First-principles data

The (11-20) surface of TiTa2Ru4Al (space group R-3m) (10.9 Å film) was studied in DFT (r2SCAN), where its vacuum work function equals 4.7 eV. A film with its surfaces parallel to the (101) planes of Ga<sub>2</sub>CuTe<sub>4</sub> (about 10 Å thick (on the ordered crystal's own axes), with S for the outermost Te) was studied in DFT-PBEsol, where its vacuum work function equals 5.5 eV. Nb substituting for W in a sheet of WMoTe4 (1 in 6) was studied in vdW-DF3-opt2, where its vacuum work function equals 5.2 eV. Within hybrid DFT (HSE06), the SnAg<sub>5</sub>Mg<sub>4</sub>(110) surface (space group P4/mmm, #123) (9.6 Å film) is found to have a vacuum work function of 4.0 eV. Within hybrid DFT (HSE06), the Sn<sub>2</sub>Al<sub>2</sub>Ba(100) surface (space group P4/nmm, #129) (10.1 Å film) is found to have a vacuum work function of 3.7 eV. the Al<sub>4</sub>Co<sub>3</sub>Mn(110) surface (space group P4/mmm, #123) (4.0 Å film) was studied in WC, where its vacuum work function equals 4.6 eV. Within DFT (LDA), the AlTi<sub>2</sub>(10-10) surface (space group P6<sub>3</sub>/mmc, #194) (3.9 Å film) is found to have a vacuum work function of 4.0 eV. Within DFT (r2SCAN), the AgSrBa<sub>2</sub>(100) surface (space group Pnma, #62) (4.2 Å film) is found to have a vacuum work function of 2.3 eV.